{"compound": "Ru cluster with 3 atoms on θ-TaN(0001), the next N sites being fully occupied by NH", "system": "most stable structure located, not reacted with the substrate", "method": "DFT-PBEsol", "remark": "the same calculation in r2SCAN+rVV10 missed its lab check; the intact adatom is only metastable; rests on an intact structure that is metastable against reacting with the surface; an idealized termination", "binding energy per atom relative to isolated adatoms (positive = bound) [eV]": 0.78, "E_detach (one atom to an isolated adatom) [eV]": 1.99}
{"compound": "NH2- and NH-covered beta-phase Si3N4(0001) (6.0 and 6.0 per nm², respectively)", "system": "O atom (in C2CoNO3; bonded to N) of the adsorbed product of the step Co(CO)3(NO) → Co(CO)2(NO)* + CO, adsorbed at a surface density of 0.67 × 10¹⁴ per cm²", "method": "PBEsol ΔSCF on r2SCAN+rVV10 geometries", "remark": "not checked against measurements; the product may have lower forms; less sure, as electrons probably drifted into a level that the hole pulls down", "O 1s binding energy shift relative to O bonded to N in gas-phase Co(CO)3(NO) [eV]": -3.22}